DFT results

DD-r2SCAN gives the Si-O pair (Si$_{\mathrm{Hf}}$–O$_{\mathrm{i}}$) in polar orthorhombic HfO$_{2}$ (Pca2$_{1}$, No. 29) (in its lowest form at each charge) (remark: the supercell may bias an open shell's anisotropy; not checked against measurements) a rate of change of the formation energy with equibiaxial tensile strain in (001), charge +1, Fermi level at the top of the valence band of -202 meV/% and a first derivative of the defect formation energy with respect to tensile strain, [100] uniaxial stress, q = +1, Fermi level pinned at the top of the valence band of -107 meV/%.
r2SCAN on r2SCAN+rVV10 geometries gives a surface Zr atom (bonded to 6 O, and to Cl of the adsorbate; 1.3 Å below the adsorbate-free surface's top heavy atom; one of 3 alike) beside reacted SiH2Cl2 (split into ClH2Si (on O and Zr) and Cl (on Zr)) on pristine ($\bar{1}$11) facet of m-ZrO$_{2}$ (coverage 0.75 per nm²) (remark: other products may be lower) a Bader charge on Zr in the ground state of 2.63 e, a QTAIM charge of Zr in the presence of the core hole, including the hole's charge of 2.66 e and a spread of the Zr 3d5/2 initial-state shifts across like atoms (highest minus lowest) of 0.37 eV.
r2SCAN+rVV10 gives the α-PbO$_{2}$ phase of TiO$_{2}$ with 1 Be substituting for Ti and 2 F for O per 16-formula-unit cell (lowest arrangement found, stress-free) (remark: this method missed its lab check; the rutile cell is partly reconstructed; the rutile cell can't hold a distortion that may lower it; the α-PbO2-type cell is partly reconstructed; these methods wrongly put other TiO2 phases below rutile; the α-PbO2-type cell's phonons weren't tested) a total energy with respect to the rutile phase of -10.8 meV per formula unit.
r2SCAN+rVV10 gives butanal adsorbed on bare β-Mo2N(001) (coverage 0.69 per nm², intact) (remark: the surface is metastable, as it has a lower form) a shortest bond from adsorbate C to surface Mo of 2.22 angstrom, a shortest bond from adsorbate O to surface Mo of 2.17 angstrom, a shortest bond from adsorbate H to surface Mo of 2.00 angstrom, a maximum change in C–O bond length upon adsorption of 0.184 angstrom, a maximum change in C–H bond length upon adsorption of 0.058 angstrom and a largest change in C-C bond length on adsorption of 0.013 angstrom.
RPBE//r2SCAN+rVV10 predicts that the reaction Co* + BCl3(g) → [1 B in Co's place, with 1 Cl adsorbed]* + CoCl2(g) at a top Co atom (originally bonded to 5 O) on bare CoO(100) (1.42 nm² cell) (remark: not checked against measurements) has a conversion energy ΔE$_{conv}$ of -1.34 eV.
HSE06 on r2SCAN geometries gives an O atom (bonded to 2 In, 1 Ga and 1 Zn; 3.67 Å from the defect) at an O vacancy holding one H (charge +1; as H on metal; the missing O was bonded to 1 In and 3 Zn; nearest metals Zn at 1.7 Å, Zn at 1.9 Å, In at 2.2 Å, Zn at 2.5 Å and Ga at 3.6 Å) in amorphous phase of In-Ga-Zn-O with 1:1:4 cation stoichiometry (remark: such values missed their lab check; a learned potential made the glass) a ¹⁷O quadrupole coupling constant (C_Q) of -3.05 MHz.
ωB97X-D3(BJ) gives gaseous Ni(CO)2(SMe2)⁺ (doublet, cation of: dicarbonyl(dimethyl sulfide)nickel) a Ni–C distance (center to ligand) of 1.938 angstrom, a Ni–S separation of 2.261 angstrom, a C–Ni–C angle of 103 °, a smallest angle subtended at nickel by its carbon and sulfur neighbours of 108 ° and a θ$_{max}$(C–Ni–S) of 149 °.
r2SCAN + a Boltzmann size-effect model gives B20 RhSi (P2$_{1}$3, No. 198) ((001) top surface, current along [100], single crystal with fully diffuse surfaces) (remark: not checked against measurements; its bulk resistivity comes from a calculation that missed its lab check; leaves out conduction by topological surface states) a 295 K resistivity of a 5 nm-thick film of 146 μΩ-cm, a 295 K resistivity of a 10 nm-thick film of 111 μΩ-cm and a 295 K resistivity of a 20 nm-thick film of 88.9 μΩ-cm.
HSE06 on r2SCAN+rVV10 geometries gives a proton bonded to O at the 180° domain wall on (110) in polar orthorhombic (Pca2₁) HfO$_{2}$ (with the tetragonal pattern reversed and the polar layers in register, charge +1, defect at (0.25, 0.75, 0.25) of the non-polar parent's cell, 3-fold O site, one defect per 73 Å² of wall, wall moving with oxygen crossing the cation plane) (remark: not checked against measurements; depends on the cell's width) a pristine-wall migration barrier for the same area of wall of 0.308 eV.
HSE06 (partly with r2SCAN force constants) + T-matrix gives Y replacing B (Y$_{\mathrm{B}}$) in zinc-blende BP (F$\bar{4}$3m, No. 216) (neutral, Y relaxed off the site) (remark: not checked against measurements; from a small supercell, whose images affect the defect strongly) a frequency of resonant phonon scattering of 2.5 THz.
detailed balance with unit sticking on optB88-vdW//rev-vdW-DF2 predicts that the aluminum acetylacetonate species Al(acac)(CH$_{3}$)$_{2}$ on Mo(111) (acac: acetylacetonate) (remark: the same calculation in rev-vdW-DF2 missed its lab check on binding energies) has a lg(k$_{des}$/s⁻¹) at T = 200 °C of -11.4, a lg(k$_{des}$/s⁻¹) at T = 300 °C of -5.9 and a lg(k$_{des}$/s⁻¹) at T = 400 °C of -2.1.
rev-vdW-DF2 predicts that a bilayer of α-In2Se3-type In2S3 (fourfold side down) on α-In2Se3-type In2S3 (fourfold side up) in AcBbA BaAcB stacking (sites lettered from the bottom, anions in capitals) (remark: not checked against measurements; a layer's own planes slip at some shifts, so it may keep its form only by symmetry) has a calculated bandgap energy of 0.91 eV.